TaWMo (P3m1, no. 156) by GGA-PBE -> electronic density of states near the Fermi level (within about 0.2 eV) 0.781 states/eV per atom, ⟨v_F⟩ 5.506 10⁵ m/s
RbLaCuO3 (Imm2, no. 44), pressure: 2 GPa by LAK -> electronic density of states near the Fermi level (within about 0.2 eV) 0.144 states/eV per atom
InAl2As2Bi (P3m1, no. 156), in the InAl2As2Sb lattice by GGA-PBEsol -> electronic density of states near the Fermi level (within about 0.2 eV) 0.184 states/eV per atom, Hill shear modulus 18.58 GPa, Hill Young's modulus E_H 50.26 GPa, single-crystal elastic constant C11 82.64 GPa, single-crystal elastic constant C12 43.08 GPa, single-crystal elastic constant C13 39.42 GPa
germanium monosulfide (P6_3/mmc, no. 194) by GGA-PBE -> electronic density of states near the Fermi level (within about 0.2 eV) 0.116 states/eV per atom, energy relative to the rock-salt phase 86.86 meV atom⁻¹
FeBi2Se4, two-dimensional crystal by WC -> electronic density of states near the Fermi level (within about 0.2 eV) 0.535 states/eV per atom, spin polarization ratio near the Fermi energy -90.99 %, max. atomic spin moment m_s 3.253 μB
YNbSe2Te2 (P-6m2, no. 187) by PBE+D3(BJ) -> electronic density of states near the Fermi level (within about 0.2 eV) 0.840 states/eV per atom
MgHgF3 (Pm-3m, no. 221) by WC -> electronic density of states near the Fermi level (within about 0.2 eV) 0.402 states/eV per atom
Cu2InSn (P4/mmm, no. 123), in the Ag2InSn lattice by WC (remark: doubtful) -> electronic density of states near the Fermi level (within about 0.2 eV) 0.388 states/eV per atom
NbMoN2 (R-3m, no. 166) by r²SCAN -> electronic density of states near the Fermi level (within about 0.2 eV) 0.661 states/eV per atom, ⟨v_F⟩ 5.440 10⁵ m/s
BaCuSb (P6_3/mmc, no. 194), pressure: 1 GPa by r²SCAN -> electronic density of states near the Fermi level (within about 0.2 eV) 0.081 states/eV per atom
LaMgBiSb (P4/nmm, no. 129) by GGA-PBE -> electronic density of states near the Fermi level (within about 0.2 eV) 0.521 states/eV per atom
ZrWMo2N4 (P2/m) by LAK -> electronic density of states near the Fermi level (within about 0.2 eV) 0.454 states/eV per atom
B2 YRh (Pm-3m, no. 221), pressure: 4 GPa by r²SCAN (remark: doubtful) -> electronic density of states near the Fermi level (within about 0.2 eV) 0.481 states/eV per atom, ⟨v_F⟩ 5.324 10⁵ m/s
GaAlNSb (Pmm2) by DFT-LDA -> electronic density of states near the Fermi level (within about 0.2 eV) 0.309 states/eV per atom, ⟨v_F⟩ 7.308 10⁵ m/s
ScB2N3 (Fmm2, no. 42), in the AlB2N3 lattice by r²SCAN+rVV10 -> electronic density of states near the Fermi level (within about 0.2 eV) 0.142 states/eV per atom
TiOsAs (P31m) by DFT-LDA (remark: doubtful: the cell's symmetry or starting geometry may have kept it from a lower structure) -> electronic density of states near the Fermi level (within about 0.2 eV) 0.737 states/eV per atom